When Ag2HgGeS2Te2 [C2] (-1.5% uniaxial strain along [010]) is calculated with PBEsol, the volume is 26.2 Å^3/atom.
When Ga2Al2NP3 [No. 5] is calculated with PET-OMAD-S (machine-learned potential), the formation energy is -0.53 eV per atom.
When MgLaNi2Ga2 [No. 164] is calculated with GAM, the formation energy is -0.37 eV per atom.
We ran SOGGA on tantalum(IV) selenide [No. 166] ([1-100]–[11-20] shear strain: +2.25%) and found that its near-Fermi-level density of states (DOS, window half-width ≈ 0.2 eV) is 0.555 states/eV per atom and its Fermi velocity averaged over the Fermi surface is 4.926 10⁵ m/s.